Task: estimate the DFT (r2SCAN) result for Au₂HPS₄ [P1, no. 1] (biaxially strained by +1% in the (001) plane).
Answer: lattice constant a 6.218 Å, unit-cell parameter b 6.231 Å, unit-cell edge length c 6.310 Å, ρ 4.718 g cm⁻³, mean nearest-neighbour (NN) spacing 1.944 Å and minimum first-shell distance around H 1.351 Å

Q: What does DFT (r2SCAN) give for AlSc₂F₉ [P-3m1, no. 164]?
A: The lattice constant a is 5.485 Å, the unit-cell edge length c is 6.750 Å, the ρ is 2.719 g cm⁻³, the mean nearest-neighbour (NN) spacing is 1.888 Å, the minimum first-shell distance around F is 1.808 Å and the distance from F to its farthest first-shell neighbor is 2.021 Å.

Task: estimate the hybrid DFT (HSE06) result for SnGe₄Si [Imm2, no. 44] (at p = 3 GPa).
Answer: lattice constant a 4.035 Å, unit-cell parameter b 4.046 Å, unit-cell edge length c 17.16 Å, ρ 5.184 g cm⁻³, mean nearest-neighbour (NN) spacing 2.448 Å and minimum first-shell distance around Sn 2.537 Å

Task: estimate the DFT (r2SCAN) result for ordered Sn₀.₂₅Si₀.₂₅Ge₀.₅ [P3m1, no. 156] (biaxially strained by +2% in the (0001) plane).
Answer: lattice constant a 4.190 Å, unit-cell edge length c 6.780 Å, ρ 4.704 g cm⁻³, mean nearest-neighbour (NN) spacing 2.521 Å, minimum first-shell distance around Si 2.525 Å and distance from Si to its farthest first-shell neighbor 2.615 Å

Task: estimate the DFT (r2SCAN) result for MgRbSbI₆ [P312, no. 149].
Answer: lattice constant a 7.685 Å, unit-cell edge length c 8.150 Å, ρ 3.956 g cm⁻³, mean nearest-neighbour (NN) spacing 3.030 Å, minimum first-shell distance around Rb 3.673 Å and distance from Rb to its farthest first-shell neighbor 3.673 Å

Q: What does hybrid DFT (HSE06) give for ordered CdSe₀.₆Te₀.₄ [R3m, no. 160] (-0.75% axial strain in the [0001] direction)?
A: The lattice constant a is 4.472 Å, the unit-cell edge length c is 54.29 Å, the ρ is 5.584 g cm⁻³, the mean nearest-neighbour (NN) spacing is 2.690 Å, the minimum first-shell distance around Se is 2.649 Å and the distance from Se to its farthest first-shell neighbor is 2.700 Å.

Experimentally, CuCrSe2 (R3m) at ambient pressure has a = 3.669, c = 19.4 Å.
Task: estimate the DFT (r2SCAN) result for CuCrSe2 [R3m] (at 5 GPa).
Answer: lattice constant a 3.645 Å, unit-cell edge length c 18.87 Å, ρ 6.275 g cm⁻³, mean nearest-neighbour (NN) spacing 2.364 Å, minimum first-shell distance around Cr 2.475 Å and distance from Cr to its farthest first-shell neighbor 2.708 Å

Task: estimate the DFT (r2SCAN) result for PtNa₂S₂ [Cmc2₁, no. 36].
Answer: lattice constant a 3.560 Å, unit-cell parameter b 10.37 Å, unit-cell edge length c 10.84 Å, ρ 5.065 g cm⁻³ and mean nearest-neighbour (NN) spacing 2.564 Å

Q: What does DFT (r2SCAN) give for RuWTa₄ [P4/mmm, no. 123]?
A: The lattice constant a is 3.203 Å, the unit-cell edge length c is 9.833 Å, the ρ is 16.61 g cm⁻³ and the mean nearest-neighbour (NN) spacing is 2.767 Å.

Task: estimate the DFT (r2SCAN) result for ordered Mo₀.₂₅W₀.₇₅ [Immm, no. 71] (biaxially strained by +2% in the (010) plane).
Answer: lattice constant a 3.227 Å, unit-cell parameter b 4.403 Å, unit-cell edge length c 9.132 Å, ρ 16.57 g cm⁻³, mean nearest-neighbour (NN) spacing 2.729 Å and minimum first-shell distance around Mo 2.729 Å

Task: estimate the DFT (r2SCAN) result for K2HgSiSe4 [I-42m] (-2.4% uniaxial strain along [001]).
Answer: lattice constant a 8.065 Å, unit-cell edge length c 6.694 Å, ρ 4.750 g cm⁻³, mean nearest-neighbour (NN) spacing 2.607 Å, minimum first-shell distance around K 3.325 Å and distance from K to its farthest first-shell neighbor 4.033 Å

Task: estimate the DFT (r2SCAN) result for ordered Sn₀.₁Ge₀.₃Si₀.₆ [I-4m2, no. 119].
Answer: lattice constant a 3.969 Å, unit-cell edge length c 28.12 Å, ρ 3.786 g cm⁻³, mean nearest-neighbour (NN) spacing 2.411 Å, minimum first-shell distance around Sn 2.550 Å and distance from Sn to its farthest first-shell neighbor 2.550 Å